{"formula": "wurtzite gallium nitride", "sg": "#186", "case": "Mg_Ga-In_Ga complex, charge -1, Cs symmetry, local vibrational mode: the 2nd highest of 3, in a phonon gap", "xc": "DFT-r2SCAN", "share of the mode's kinetic energy (on a nearby Ga, the 5th highest in share of 5 such)": 0.02, "angle of the motion from the c axis (for the defect's Mg) [degrees]": 89}
{"formula": "non-crystalline InGaZnO4 formed by cooling at 3 kelvin per picosecond", "case": "Zn atom (bonded to 5 O at 1.97 to 2.21 Å), defect-free, melt-quenched sample 6", "xc": "LAK on r²SCAN geometries", "remark": "such values missed their lab check; a learned potential made the glass", "quadrupole coupling C_Q of ⁶⁷Zn [MHz]": 12.4}